methylated amorphous SiO2 (a model of SiOCH), with 2.8 Si-CH3 and 1.4 OH per nm², bis(cyclopentadienyl)dihydridomolybdenum adsorbed, 1.45 nm² cell by rev-vdW-DF2//r²SCAN+rVV10 (remark: not checked against measurements; one patch of a glass that a learned potential made; the slab may have a lower form) → energy of molecular adsorption, with negative values meaning bound -0.80 eV